Calculated properties

Crystal  Space group  Case  Functional  Magnetic moment [μB per atom]
orthorhombic Ni5Pt7  Pmm2, #25  biaxially strained by +2% in the (010) plane  rev-vdW-DF2  0.43
tetragonal ZnNiFe2N  P4/mmm, #123  -  SOGGA  0.75
tetragonal Al3Cr4Ta  P4/mmm, #123  -  HSE06  1.24
tetragonal Zn2MnSrBaAs2O2  I4mm, #107  biaxially strained by +1% in the (001) plane  PBEsol  0.51